Q: What does hybrid DFT (HSE06) give for orthorhombic PtCo₂Y₅ (Fmmm)?
A: The density of electronic states g(E) within roughly 0.4 eV on either side of the Fermi level is 0.652 states/eV per atom.

Task: estimate the DFT-PBEsol result for orthorhombic AlTi₃Rh₁₂ (Fmm2).
Answer: density of electronic states g(E) within roughly 0.4 eV on either side of the Fermi level 0.988 states/eV per atom and mixing energy relative to Rh₃Al and Rh₃Ti in the Pmmn structure 4.265 meV/atom

Task: estimate the r²SCAN+rVV10 result for a neutral Mg-on-Ru antisite in Mg2RuSn (P63/mmc) (32-atom cell) (remark: doubtful: the average over energy may be far from the value at the Fermi level itself, and can even change the other way).
Answer: density of electronic states g(E) within roughly 0.4 eV on either side of the Fermi level 0.505 states/eV per atom

Q: What does hybrid DFT (HSE06) give for cubic AlY₃O (Pm3̄m)?
A: The density of electronic states g(E) within roughly 0.4 eV on either side of the Fermi level is 0.516 states/eV per atom.

Q: What does DFT-PBEsol give for Zn substituting for Zr in AlB2-type ZrB₂ (1 in 8)?
A: The density of electronic states g(E) within roughly 0.4 eV on either side of the Fermi level is 0.134 states/eV per atom.

Q: What does vdW-DF give for Ti3Co4Al (P4/mmm)?
A: The density of electronic states g(E) within roughly 0.4 eV on either side of the Fermi level is 0.833 states/eV per atom, the DOS spin polarization near E_F is 24.58 % and the largest on-site spin moment is 0.765 μ_B.

Q: What does HISS give for tetragonal Ga₈RhSc₂ (P4/mmm)?
A: The density of electronic states g(E) within roughly 0.4 eV on either side of the Fermi level is 0.255 states/eV per atom.

Task: estimate the DFT-PBEsol result for a neutral Ta vacancy (next to 12 Ta and 2 W) in Ta5W (Cmmm) (24-atom cell).
Answer: density of electronic states g(E) within roughly 0.4 eV on either side of the Fermi level 1.093 states/eV per atom

Task: estimate the DFT (r2SCAN) result for orthorhombic Au₅Pd₃ (Cmmm).
Answer: density of electronic states g(E) within roughly 0.4 eV on either side of the Fermi level 0.521 states/eV per atom

Task: estimate the DFT-PBEsol result for Ir substituting for Pt (4-fold site) in tetragonal Al₄PdPt₃Ca₂ (P4̄m2) (1 in 12).
Answer: density of electronic states g(E) within roughly 0.4 eV on either side of the Fermi level 0.505 states/eV per atom

Task: estimate the HISS result for Si substituting for C in alpha-Nb₂C (Pnma) (1 in 8).
Answer: density of electronic states g(E) within roughly 0.4 eV on either side of the Fermi level 0.233 states/eV per atom

Task: estimate the DFT (LDA) result for tetragonal Ga₂Ag₄LaCa₅ (I4mm) (far pair).
Answer: density of electronic states g(E) within roughly 0.4 eV on either side of the Fermi level 0.670 states/eV per atom

Q: What does DFT (LDA) give for hexagonal Al₆Cu₄CaSr (P6/mmm) (remark: doubtful)?
A: The density of electronic states g(E) within roughly 0.4 eV on either side of the Fermi level is 0.320 states/eV per atom.

Task: estimate the hybrid DFT (HSE06) result for Y substituting for Sc in tetragonal ScGeSe (P4/nmm) (25% Y).
Answer: density of electronic states g(E) within roughly 0.4 eV on either side of the Fermi level 0.267 states/eV per atom

Q: What does hybrid DFT (HSE06) give for a neutral Ag vacancy (site 4 of 7) in Ag14GaSn (Amm2) (32-atom cell)?
A: The density of electronic states g(E) within roughly 0.4 eV on either side of the Fermi level is 0.251 states/eV per atom.

Task: estimate the hybrid DFT (HSE06) result for Cu substituting for Ni in tetragonal NiRhP (P4/nmm) (1 in 8) (remark: doubtful).
Answer: density of electronic states g(E) within roughly 0.4 eV on either side of the Fermi level 0.163 states/eV per atom

Q: What does DFT-PBEsol give for a neutral Au antisite on the Zn site in tetragonal ZnAgAu₂Sc₂Mg₂ (P4̄m2) (32-atom cell)?
A: The density of electronic states g(E) within roughly 0.4 eV on either side of the Fermi level is 0.527 states/eV per atom.

Q: What does DFT-PBEsol give for tetragonal USbBi (P4/nmm)?
A: The density of electronic states g(E) within roughly 0.4 eV on either side of the Fermi level is 2.265 states/eV per atom, the DOS spin polarization near E_F is 77.12 % and the largest on-site spin moment is 1.944 μ_B.

Q: What does AM05 give for Ti3ZnN (P63/mmc)?
A: The density of electronic states g(E) within roughly 0.4 eV on either side of the Fermi level is 0.519 states/eV per atom.

Task: estimate the r²SCAN+D3(BJ)-ATM result for Ti substituting for Ba in cubic MoBaO₃ (1 in 8) (remark: doubtful: the cell's symmetry or starting geometry may have kept it from a lower structure).
Answer: density of electronic states g(E) within roughly 0.4 eV on either side of the Fermi level 0.374 states/eV per atom, DOS spin polarization near E_F 0.87 %, total magnetization of the cell 2.037 μ_B and largest on-site spin moment 1.803 μ_B

Q: What does HISS give for tetragonal PtRhScY (P4mm)?
A: The density of electronic states g(E) within roughly 0.4 eV on either side of the Fermi level is 0.408 states/eV per atom.

Task: estimate the DFT (r2SCAN) result for Si substituting for B in In2BNP2 (P3m1) (1 in 4).
Answer: density of electronic states g(E) within roughly 0.4 eV on either side of the Fermi level 0.146 states/eV per atom

Q: What does DFT-PBEsol give for a neutral vacancy on the O sublattice (next to 2 Bi and 1 Pt) in monoclinic Bi₂PtNiO₈ (P2/m) (24-atom cell)?
A: The density of electronic states g(E) within roughly 0.4 eV on either side of the Fermi level is 0.411 states/eV per atom, the DOS spin polarization near E_F is -3.82 %, the total magnetization of the cell is 1.226 μ_B and the largest on-site spin moment is 0.814 μ_B.

Task: estimate the DFT (r2SCAN) result for Sr8BiSb5 (I-4).
Answer: density of electronic states g(E) within roughly 0.4 eV on either side of the Fermi level 0.735 states/eV per atom

Task: estimate the r²SCAN+SOC result for Ti2CuSn (P4/mmm).
Answer: density of electronic states g(E) within roughly 0.4 eV on either side of the Fermi level 0.949 states/eV per atom

Q: What does DFT-PBEsol give for Ag substituting for Ni (site 1 of 2) in Hf2TiPd2Ni2Sb4 (P1) (1 in 6)?
A: The density of electronic states g(E) within roughly 0.4 eV on either side of the Fermi level is 0.432 states/eV per atom.

Q: What does r²SCAN+rVV10 give for a neutral native La interstitial in monoclinic Zn₉Ru₂La₃ (C2/m) (28-atom cell)?
A: The density of electronic states g(E) within roughly 0.4 eV on either side of the Fermi level is 0.611 states/eV per atom.

Task: estimate the DFT-PBEsol result for orthorhombic AlCoFe₂ (Pmmm).
Answer: density of electronic states g(E) within roughly 0.4 eV on either side of the Fermi level 0.815 states/eV per atom, DOS spin polarization near E_F -9.22 % and largest on-site spin moment 2.478 μ_B

Task: estimate the DFT (r2SCAN) result for Bi substituting for Sb in Hf3Zr3AuSb2 (P31m) (1 in 6).
Answer: density of electronic states g(E) within roughly 0.4 eV on either side of the Fermi level 0.574 states/eV per atom

Q: What does OFR2 give for L12 InPt₃ (Pm3̄m)?
A: The density of electronic states g(E) within roughly 0.4 eV on either side of the Fermi level is 0.708 states/eV per atom.

Q: What does DFT (r2SCAN) give for a neutral vacancy on the Ge sublattice (next to 1 Ir and 5 Pt) in monoclinic Pt₃IrGe₄ (Pm) (32-atom cell)?
A: The density of electronic states g(E) within roughly 0.4 eV on either side of the Fermi level is 0.269 states/eV per atom.

Task: estimate the optB88-vdW result for In substituting for Nb in NbPd2 (Immm) (1 in 9).
Answer: density of electronic states g(E) within roughly 0.4 eV on either side of the Fermi level 0.670 states/eV per atom